Calculated properties

We ran r2SCAN+rVV10 on initially bare CoSi2(111), ending in a Si-Co-Si trilayer, after adsorbing 0.9 N per nm² (1.10 nm² cell) (remark: a rebuilt layer, which a real surface needn't reach; from a provisional projection; r2SCAN+rVV10's magnetism here may be an artefact) and found that its mean ICOHP of the intact back bonds to Co before the modification (surface Si bonded to 1 N of the added atoms) is -2.16 eV and its mean ICOHP of the intact back bonds to Co after the modification (surface Si bonded to 1 N of the added atoms) is -2.36 eV.